First-principles data

MgHg3Zn2Te6 in P3m1, no. 156, neutral V_{Zn} center (site 1 of 2), 36-atom cell | PBEsol | theoretical gap between filled and empty levels: 0.000 eV | theoretical widest gap near the Fermi level: 0.246 eV
WMoS2Te2 in R3m, no. 160 | PBEsol | theoretical gap between filled and empty levels: 0.119 eV
Ga8As3Sb5 in Amm2, no. 38, neutral Ga_{As} center (site 2 of 2), 32-atom cell | LDA | theoretical gap between filled and empty levels: 0.000 eV
chalcopyrite cadmium germanium arsenide, Mo_{Cd} center, 1 in 8 | AM05 | theoretical gap between filled and empty levels: 0.000 eV
In3GaSb4 in I-42m, no. 121 | r2SCAN | theoretical gap between filled and empty levels: 0.067 eV
Ga3Al3P5As in P2, no. 3, Zn_{Al} center (next to 1 As and 3 P), 1 in 6 | HSE06 | theoretical gap between filled and empty levels: 0.000 eV
beta-zinc diphosphide, Pd_{P} center (site 4 of 4), 6.25% Pd | HSE06 (remark: doubtful: a missing or small moment may come from starting with too little spin, or none) | theoretical gap between filled and empty levels: 0.000 eV | net spin moment of the cell: 0.000 μB | largest spin moment on one atom: 0.000 μB
CdHgSeTe in P3m1, no. 156 | r²SCAN+rVV10 | theoretical gap between filled and empty levels: 0.000 eV
Ga6PAs2Sb3 in P1, no. 1, Te_{Sb} center (site 3 of 3), 1 in 6 | MS1 | theoretical gap between filled and empty levels: 0.000 eV
Cs4RhO4 in C2/m, P substituting for O, 1 in 16 | PBEsol | theoretical gap between filled and empty levels: 0.015 eV
Cu2SiS3 in Cmc2_1, no. 36, Zn_{Cu} center, 1 in 12 | CAM-B3LYP | theoretical gap between filled and empty levels: 3.597 eV | net spin moment of the cell: 1 μB | largest spin moment on one atom: 0.207 μB
In5AlAs4Sb2 in P1, no. 1, Bi_{Sb} center (next to 1 Al and 3 In), 1 in 4 | HSE06 | theoretical gap between filled and empty levels: 0.070 eV
Bi3Sb3O3AsS5 in Cmm2, no. 35, middle pair | PBEsol+D3(BJ) | theoretical gap between filled and empty levels: 0.000 eV
BSF in P21/m, neutral F vacancy, 24-atom cell | HSE06+D3 | theoretical gap between filled and empty levels: 2.281 eV | net spin moment of the cell: 1 μB | largest spin moment on one atom: 0.399 μB
La5Ru3Al2 in I2_13, no. 199, neutral Al_{i} center, 40-atom cell | HSE06 | theoretical gap between filled and empty levels: 0.000 eV
PbTi2O5 in Pmmn, no. 59, neutral V_{Pb} center, 32-atom cell | HLE16 | theoretical gap between filled and empty levels: 1.008 eV
In2PAs in P3m1, Te substituting for P (site 3 of 4), 1 in 12 | PBEsol | theoretical gap between filled and empty levels: 0.000 eV
LaNiO6At in P312, no. 149, neutral F_{i} center, 27-atom cell | HSE06 | theoretical gap between filled and empty levels: 1.086 eV | net spin moment of the cell: 1 μB | largest spin moment on one atom: 0.145 μB
VTe4 in Cccm | r2SCAN | theoretical gap between filled and empty levels: 0.000 eV
α-molybdenum trioxide in Pnma, no. 62, Au_{Mo} center, 25% Au | r²SCAN+SOC (remark: doubtful: the moment doesn't fit the electron count, so bands are partly filled on this k-mesh) | theoretical gap between filled and empty levels: 0.000 eV
WMoSe4 in R3m, no. 160, neutral Mo_{Se} center (site 4 of 4), 24-atom cell | rVV10 | theoretical gap between filled and empty levels: 0.000 eV
H8CdCuO4Cl4 in P-1, no. 2, Br_{Cl} center (2-fold site), 1 in 12 | DD-RSH-CAM | theoretical gap between filled and empty levels: 6.346 eV | net spin moment of the cell: 3 μB | largest spin moment on one atom: 0.884 μB
YCuO3 in Pnma, no. 62, Hf_{Y} center, 1 in 8 | DD-RSH-CAM | theoretical gap between filled and empty levels: 0.420 eV | net spin moment of the cell: 1 μB | largest spin moment on one atom: 0.676 μB
Ga8Te4SeS3 in Pm, no. 6, Bi_{Te} center (site 4 of 4), 1 in 8 | EV93 | theoretical gap between filled and empty levels: 0.000 eV
Li2InAlSe4 in I-42m, Pb substituting for In, 1 in 4 | M05 | theoretical gap between filled and empty levels: 0.000 eV
KInS in Cmcm, no. 63, As_{S} center, 1 in 12 | TM | theoretical gap between filled and empty levels: 0.000 eV
In2Ga3Al3Sb8 in P1, no. 1 | PBEsol | theoretical gap between filled and empty levels: 0.113 eV
NaSr2RuO6 in P21/c, neutral O vacancy (site 2 of 3), 40-atom cell | HSE06 | theoretical gap between filled and empty levels: 0.677 eV | net spin moment of the cell: 6 μB | largest spin moment on one atom: 1.134 μB
Ga6As5Sb in P3m1, no. 156 | LDA | theoretical gap between filled and empty levels: 0.000 eV
LiH2OCl in Pmma, no. 51, P_{O} center, 1 in 8 | DD-RSH-CAM | theoretical gap between filled and empty levels: 5.006 eV | net spin moment of the cell: 1 μB | largest spin moment on one atom: 0.125 μB
TlFeF6 in R-3, neutral F interstitial, 32-atom cell | PBE0 | theoretical gap between filled and empty levels: 2.620 eV | net spin moment of the cell: 19 μB | largest spin moment on one atom: 4.357 μB
Ge2Sb4SeTe7 in Pm, I substituting for Te (site 2 of 7), 1 in 14 | SCAN | theoretical gap between filled and empty levels: 0.000 eV